DFT results

1. ordered Sb₂Se₁.₅Te₁.₅ [Pm]: GLLB-SC mean electron effective mass 0.14 m_e
2. δ-Ni₃Nb, (100) surface plane, 8.4 Å film: PBEsol density of states within about 0.2 eV of the Fermi level 0.720 states/eV per atom
3. SiGe₂N₄ [P2₁/m], (010) surface plane, 4.5 Å film: PET-OMAD-S (machine-learned potential) surface energy 2.40 J/m2
4. AuPt₇ [Fm3̄m]: r²SCAN bulk modulus 256 GPa
5. Mo₂Ti₃Hf₃N₄ [C2]: PBEsol formation energy -1.18 eV/atom
6. ordered SnS₁.₂₅Se₀.₇₅ [Cm], neutral V_S (site 2 of 3), 24-atom cell, from the pure elements: LDA (remark: doubtful: it includes the strain energy of another functional's geometry) formation energy 1.83 eV
7. Sc2GeSiO7 [Cm]: PBE mean distance from Sc to its 6 nearest neighbours 2.146 Å
8. NaBiF4 [R-3m], (11-20) surface, 8.0 Å film: PBE electron affinity 2.10 eV
9. BiSbSe₃ [Pnma], (100) surface plane, 5.8 Å film: SevenNet-l3i5+D3(BJ) (machine-learned potential) surface energy 0.26 J/m2
10. VTaO4 [Cmmm], neutral V-on-Ta antisite, 24-atom cell: PBE mean outward shift of the defect site's first shell of neighbours 0.015 Å, largest shift of a host atom 0.111 Å
11. tetragonal WSi2 [I4/mmm], (110) surface, 9.1 Å film: PBEsol mean distance to the nearest neighbour 2.524 Å, distance between the film's outermost nuclei 6.901 Å, shortest distance between two atoms 2.494 Å
12. Ca₂PI [R3̄m], (112̄0) surface plane, 4.3 Å film: LDA (remark: doubtful: it includes the strain energy of another functional's geometry) surface energy 0.69 J/m2